Calculated properties

Calculations on La₂TlK₃O₆ (C2/m, monoclinic) with r2SCAN shifted to the HSE06 gap yield a refractive index at long wavelengths of 1.94, an electronic permittivity of 3.78, a refractive index at 589 nm of 2.01, a birefringence at long wavelengths of 0.120, a birefringence at 589 nm of 0.140 and a Abbe number of 18.

Calculations on GaLaBaO₄ (P2₁2₁2₁, orthorhombic) with r2SCAN shifted to the HSE06 gap yield a refractive index at long wavelengths of 1.95, an electronic permittivity of 3.81, a refractive index at 589 nm of 1.99, a birefringence at long wavelengths of 0.026, a birefringence at 589 nm of 0.029 and a Abbe number of 41.

With r2SCAN+U shifted to the HSE06 gap, we obtain for Fe₄OF₇ (P2₁, monoclinic) a refractive index at long wavelengths of 1.70, an electronic permittivity of 2.89, a refractive index at 589 nm of 1.77, a birefringence at long wavelengths of 0.131, a birefringence at 589 nm of 0.206 and an onset of direct absorption at 1 per μm of 2.41 eV.

Calculations on Sb₂CNH₃F₁₄ (P2₁/m, monoclinic) with r2SCAN+rVV10 shifted to the HSE06 gap yield a refractive index at long wavelengths of 1.43, an electronic permittivity of 2.04, a refractive index at 589 nm of 1.43, a birefringence at long wavelengths of 0.011, a birefringence at 589 nm of 0.011 and a Abbe number of 89.

With r2SCAN shifted to the HSE06 gap, we obtain for Pb₃Se₂O₆Cl₂ (C2/c, monoclinic) a refractive index at long wavelengths of 2.08, an electronic permittivity of 4.33, a refractive index at 589 nm of 2.14, a birefringence at long wavelengths of 0.139, a birefringence at 589 nm of 0.153 and a Abbe number of 24.

With r2SCAN shifted to the HSE06 gap, we obtain for KAlH₄ (potassium alanate) (I4₁/a, tetragonal) a refractive index at long wavelengths of 1.60, an electronic permittivity of 2.57, a refractive index at 589 nm of 1.63, a birefringence at long wavelengths of 0.002, a birefringence at 589 nm of 0.002 and a Abbe number of 31.

Calculations on CdBaOS (P6₃mc, hexagonal) with r2SCAN shifted to the HSE06 gap yield a refractive index at long wavelengths of 2.11, an electronic permittivity of 4.44, a refractive index at 589 nm of 2.20, a birefringence at long wavelengths of 0.130, a birefringence at 589 nm of 0.164 and a Abbe number of 14.

With r2SCAN shifted to the HSE06 gap, we obtain for RhVO₄ (rhodium vanadate) (Pnc2, orthorhombic) a refractive index at long wavelengths of 3.28, an electronic permittivity of 10.7, a refractive index at 589 nm of 4.04, a birefringence at long wavelengths of 0.480, a birefringence at 589 nm of 1.041 and an onset of direct absorption at 1 per μm of 1.74 eV.

With r2SCAN+U shifted to the HSE06 gap, we obtain for TaFeCaO₅ (C2/c, monoclinic) a refractive index at long wavelengths of 2.01, an electronic permittivity of 4.02, a refractive index at 589 nm of 2.06, a birefringence at long wavelengths of 0.049, a birefringence at 589 nm of 0.055 and a Abbe number of 25.

Calculations on YScSi4CN6 (P63mc) with r2SCAN shifted to the HSE06 gap yield a refractive index at long wavelengths of 2.30, an electronic permittivity of 5.29, a refractive index at 589 nm of 2.38, a birefringence at long wavelengths of 0.038, a birefringence at 589 nm of 0.055 and a Abbe number of 20.

With r2SCAN+rVV10 shifted to the HSE06 gap, we obtain for C₉H₈O₄S (P-1, triclinic) a refractive index at long wavelengths of 1.81, an electronic permittivity of 3.28, a refractive index at 589 nm of 1.87, a birefringence at long wavelengths of 0.377, a birefringence at 589 nm of 0.442 and a Abbe number of 16.

With r2SCAN shifted to the HSE06 gap, we obtain for Al₂Ag₂GeO₆ (C2/m, monoclinic) a refractive index at long wavelengths of 1.92, an electronic permittivity of 3.69, a refractive index at 589 nm of 1.96, a birefringence at long wavelengths of 0.010, a birefringence at 589 nm of 0.010 and a Abbe number of 32.

With r2SCAN shifted to the HSE06 gap, we obtain for InF₃ (indium fluoride) (Pm-3m, cubic) a refractive index at long wavelengths of 1.39, an electronic permittivity of 1.94, a refractive index at 589 nm of 1.40, a Abbe number of 76, an onset of direct absorption at 1 per μm of 6.98 eV and a computed onset above band gap of 0.83 eV. As measured, InF3 (R-3c) has a refractive index of 1.453 (at 589 nm, only one index listed).

Calculations on Cs₆Br₃ClF₂ (C2/m, monoclinic) with r2SCAN+rVV10 shifted to the HSE06 gap yield a refractive index at long wavelengths of 1.62, an electronic permittivity of 2.62, a refractive index at 589 nm of 1.64, a birefringence at long wavelengths of 0.014, a birefringence at 589 nm of 0.015 and a Abbe number of 43.

With r2SCAN+rVV10 shifted to the HSE06 gap, we obtain for stannite-type CdCu₂SiTe₄ a refractive index at long wavelengths of 3.12, an electronic permittivity of 9.72, a refractive index at 589 nm of 3.79, a birefringence at long wavelengths of 0.098, a birefringence at 589 nm of 0.194 and an onset of direct absorption at 1 per μm of 1.37 eV.

Calculations on C₁₅H₁₀ClFO₃S (P-1, triclinic) with r2SCAN+rVV10 shifted to the HSE06 gap yield a refractive index at long wavelengths of 1.81, an electronic permittivity of 3.29, a refractive index at 589 nm of 1.87, a birefringence at long wavelengths of 0.283, a birefringence at 589 nm of 0.322 and a Abbe number of 20.

Calculations on Ca3(AsO4)2 (C2/m) with r2SCAN shifted to the HSE06 gap yield a refractive index at long wavelengths of 1.73, an electronic permittivity of 2.98, a refractive index at 589 nm of 1.75, a birefringence at long wavelengths of 0.050, a birefringence at 589 nm of 0.052 and a Abbe number of 54.

Calculations on LaCaPTe (R3m, rhombohedral) with r2SCAN+rVV10 shifted to the HSE06 gap yield a refractive index at long wavelengths of 2.86, an electronic permittivity of 8.18, a refractive index at 589 nm of 3.70, a birefringence at long wavelengths of 0.076, a birefringence at 589 nm of 0.283 and an onset of direct absorption at 1 per μm of 2.05 eV.

Calculations on CuH2C10O4F12 (P-1) with r2SCAN+rVV10 shifted to the HSE06 gap yield a refractive index at long wavelengths of 1.59, an electronic permittivity of 2.53, a refractive index at 589 nm of 1.62, a birefringence at long wavelengths of 0.261, a birefringence at 589 nm of 0.306 and a Abbe number of 25.

Calculations on MnV₃P₆O₂₄ (P1, triclinic) with r2SCAN+U shifted to the HSE06 gap yield a refractive index at long wavelengths of 2.10, an electronic permittivity of 4.41, a refractive index at 589 nm of 2.44, a birefringence at long wavelengths of 0.032, a birefringence at 589 nm of 0.248 and an onset of direct absorption at 1 per μm of 2.12 eV.

With r2SCAN+U shifted to the HSE06 gap, we obtain for CrCaP₂O₇ (P2₁/c, monoclinic) a refractive index at long wavelengths of 1.65, an electronic permittivity of 2.72, a refractive index at 589 nm of 1.66, a birefringence at long wavelengths of 0.019, a birefringence at 589 nm of 0.020 and a Abbe number of 71.

Calculations on Li6TeS2 (I4/mmm) with r2SCAN shifted to the HSE06 gap yield a refractive index at long wavelengths of 2.04, an electronic permittivity of 4.16, a refractive index at 589 nm of 2.11, a birefringence at long wavelengths of 0.023, a birefringence at 589 nm of 0.028 and a Abbe number of 21.

Calculations on NH₄FeMo₂O₈ (Pnma, orthorhombic) with r2SCAN+U shifted to the HSE06 gap yield a refractive index at long wavelengths of 2.00, an electronic permittivity of 4.00, a refractive index at 589 nm of 2.06, a birefringence at long wavelengths of 0.027, a birefringence at 589 nm of 0.026 and a Abbe number of 21.

With r2SCAN+rVV10 shifted to the HSE06 gap, we obtain for HoPmRb₂S₄ (P2/m, monoclinic) a refractive index at long wavelengths of 2.16, an electronic permittivity of 4.66, a refractive index at 589 nm of 2.26, a birefringence at long wavelengths of 0.097, a birefringence at 589 nm of 0.123 and a Abbe number of 15.